With PBE, we obtain for ZnSnO3 in R3c (+3% equibiaxial strain in (0001)) an elastic strain energy of 19.88 meV atom⁻¹ and a ⟨σ∥⟩ (tension positive) of 9.010 GPa.